First-principles data

amorphous InGaZnO4, O atom (bonded to 1 In and 2 Ga; 2.46 Å from the defect) at an O vacancy holding one H (charge +1; as H on metal; the missing O was bonded to 3 In and 1 Ga; nearest metals In at 2.2 Å, Ga at 2.3 Å, In at 2.3 Å, In at 2.7 Å and Ga at 3.6 Å) by r²SCAN (remark: such values missed their lab check; a learned potential made the glass) → nuclear quadrupole coupling constant C_Q of ¹⁷O 4.47 MHz, quadrupolar asymmetry 0.79